Computed values

When H_i-La_Hf in monoclinic HfZrO4 (Pc, #7) (ordered phase of the alloy, minimum-energy defect configuration at each q) is calculated with r2SCAN (remark: not checked against measurements), the relaxation volume ΔV_rel of the 0 charge state is 15.4 Å3, the biaxial strain coefficient of the formation energy, (001) plane, tensile strain positive, charge state q = 0 is -283 meV/% and the strain coefficient of the formation energy for uniaxial stress along [100], tension positive, charge state q = 0 is -89 meV/%.
When a single Co adatom on 1L-MoTe2 is calculated with rev-vdW-DF2 (remark: the same calculation in r2SCAN+rVV10 missed its lab check on metal adatoms; the adatom is metastable, as it's lower once it enters or rearranges the surface), the atomic adsorption energy with respect to the isolated atom (negative means binding) is -2.351 eV.